Simulation summary

| Crystal | System | Functional | Zero-point energy correction to the activation barrier from the adsorbed state [eV] | ZPE correction to E_ads (before reaction) [eV] |
|---|---|---|---|---|
| α-cristobalite SiO2(101) surface with 4.9 single silanol groups/nm² | reaction O-AlMe(OiPr)* + NH2 → O-Al(OiPr)(CH2)* + NH3 (hydrogen abstraction by a radical; following O-H* + AlMe2(OiPr) → O-AlMe(OiPr)* + CH4; the grafted Al is bonded to one O and one OH of the surface), 1.63 nm² cell | r2SCAN+rVV10 | -0.16 | 0.13 |